DFT results

Compound & Case & Functional & Remark & Result \\
\hline
glassy InGaZnO$_{4}$ & O atom (neighbours Ga at 1.85 Å (which has 4 O), Zn at 1.89 Å (3 O), Zn at 1.98 Å (4 O); 3.93 Å from the defect) at an O vacancy (charge +2; the missing O was bonded to 2 Ga and 1 Zn; nearest metals Zn at 1.8 Å, Ga at 2.2 Å, Ga at 2.3 Å, Zn at 2.9 Å and Zn at 3.4 Å) & HSE06 ΔSCF on r2SCAN geometries & not checked against measurements; a learned potential made the glass; without the cell's charged background, about 0.2 eV higher per unit of positive charge & core-level O 1s binding-energy shift (relative to its element's mean in the defect-free film) 0.40 eV \\
clean CoSi$_{2}$(111) surface with Si–Co–Si trilayer termination & O atom (bonded to O, and to Si of the surface; one of 2 alike) of intact adsorbed O2, at a coverage of 0.91/nm² & r2SCAN ΔSCF on r2SCAN+rVV10 geometries & not checked against measurements; at best metastable, as a reacted form is lower; a bond of the surface opens & core-level O 1s binding-energy shift (relative to O bonded to 2 H in gaseous H2O, after adding the adsorbate-free surface's work function) -3.83 eV; initial-state part of the O 1s shift (relative to O bonded to 2 H in gaseous H2O, after adding the adsorbate-free surface's work function) 1.76 eV; final-state (screening) part of the O 1s shift (relative to O bonded to 2 H in gaseous H2O, after adding the adsorbate-free surface's work function) -5.59 eV \\